Tc2Ti3O10 (No. 109)
functional: r2SCAN+U
density: 5.16 g/cm³
energy above competing phases: 10 meV/atom

Ba4HfIr2O12 (R-3m)
functional: r2SCAN meta-GGA
density: 8.07 g/cm³
energy above competing phases: -12 meV/atom
cohesive energy: 5.69 eV/atom

MnNiLa2O6 (No. 148)
functional: r2SCAN+U
density: 6.63 g/cm³

Os2MnO6 (No. 136)
functional: r2SCAN+U
density: 9.00 g/cm³
energy above competing phases: -9 meV/atom
states at Fermi level: 0.10 per eV per atom

Sr2SbF (No. 14)
functional: r2SCAN meta-GGA
density: 4.42 g/cm³
energy above competing phases: 80 meV/atom
cohesive energy: 4.07 eV/atom

GeIrO3 (No. 6)
functional: r2SCAN meta-GGA
density: 10.09 g/cm³
energy above competing phases: 83 meV/atom
cohesive energy: 5.20 eV/atom
states at Fermi level: 0.25 per eV per atom

WTa2O7 (No. 71)
functional: r2SCAN+rVV10
density: 8.63 g/cm³
energy above competing phases: 220 meV/atom
cohesive energy: 7.12 eV/atom
states at Fermi level: 0.24 per eV per atom

TaCrScO7 (No. 43)
functional: r2SCAN+rVV10
density: 4.91 g/cm³
energy above competing phases: 60 meV/atom
cohesive energy: 6.36 eV/atom

SnCr6Ti6Ge5 (No. 189)
functional: r2SCAN meta-GGA
density: 6.36 g/cm³
energy above competing phases: 88 meV/atom
cohesive energy: 4.34 eV/atom
states at Fermi level: 0.45 per eV per atom

Ni2WV (No. 2)
functional: r2SCAN meta-GGA
density: 11.75 g/cm³
energy above competing phases: 61 meV/atom
cohesive energy: 5.61 eV/atom
states at Fermi level: 0.68 per eV per atom

VZn3 (P4/mmm)
functional: r2SCAN meta-GGA
density: 7.38 g/cm³
energy above competing phases: -17 meV/atom
cohesive energy: 2.38 eV/atom
states at Fermi level: 0.40 per eV per atom

GaCaSb2 (No. 12)
functional: r2SCAN meta-GGA
density: 4.95 g/cm³
energy above competing phases: 46 meV/atom
cohesive energy: 3.13 eV/atom
states at Fermi level: 0.03 per eV per atom

InCo6N3 (No. 129)
functional: r2SCAN meta-GGA
density: 6.77 g/cm³
energy above competing phases: 83 meV/atom
cohesive energy: 4.45 eV/atom
states at Fermi level: 0.45 per eV per atom

SnAu3Cs (No. 221)
functional: r2SCAN+rVV10
density: 9.41 g/cm³
energy above competing phases: 168 meV/atom
cohesive energy: 3.25 eV/atom
states at Fermi level: 0.14 per eV per atom

GaScCu2S4 (No. 82)
functional: r2SCAN meta-GGA
density: 3.89 g/cm³
energy above competing phases: 85 meV/atom
cohesive energy: 4.33 eV/atom

Ge3Se7 (No. 5)
functional: r2SCAN+rVV10
density: 4.66 g/cm³
energy above competing phases: 9 meV/atom
cohesive energy: 3.37 eV/atom
experiment: Ge0.30Se0.70 (alloy, amorphous): density = 4.34 g/cm³